Simulation summary

- Sc4PtZn3 (P4/mmm): DFT (r2SCAN) reflectance (450 nm) 40 %, reflectance (550 nm) 47 %, reflectance (633 nm) 51 %, reflectance (650 nm) 52 %